Task: estimate the r2SCAN result for CuAl$_{2}$Ru$_{2}$ (space group No. 13) (superlattice with 2/2 periodicity).
Answer: mean separation ⟨d⟩ between aluminum and its 12 closest neighbors 2.673 Å and mean separation ⟨d⟩ between ruthenium and its 12 closest neighbors 2.679 Å

Q: What does r2SCAN give for Ta$_{4}$Al$_{3}$Si$_{3}$ (space group No. 13) (superlattice with 2/2 periodicity)?
A: The mean separation ⟨d⟩ between aluminum and its 12 closest neighbors is 2.834 Å and the mean separation ⟨d⟩ between silicon and its 12 closest neighbors is 2.794 Å.

Task: estimate the r2SCAN result for VZnAlGa (space group Pmm2) (4 + 4 superlattice).
Answer: mean separation ⟨d⟩ between aluminum and its 12 closest neighbors 2.721 Å